SnSiO4 (space group Cc) by DFT-PBEsol => atomic volume 17 Å³ per atom
Mn2Rh3As (space group P-3m1, No. 164), cell parameters taken from Mn2Rh3Sb by vdW-DF-C09 => net spin moment 1.6 μ_B/atom
Cs2SiF6 (space group Fm-3m, No. 225), cell parameters taken from Cs2GeF6 by HISS => calculated direct band gap 10.28 eV
Rb2CaSe2O8 (space group R-3m) by DSH => calculated direct band gap 8.603 eV
Cu2CdSnTe4 (space group I-42m, No. 121), biaxially strained by -2.4% in the (110) plane by DFT-r2SCAN => atomic volume 29 Å³ per atom
Sn2Ta2O7 (space group C2/m), +3% biaxial strain in the (001) plane, other dimensions held by DFT-HSE06 => calculated Eg 3.0 eV
Sc3CoPt2 (space group P4/mmm, No. 123), biaxially strained by -1.5% in the (001) plane by OFR2 (remark: doubtful) => net spin moment 0.1 μ_B/atom
CO2 (space group P42/mnm, No. 136), under 0.5 GPa by MGGAC => CBM effective mass 0.70 m_e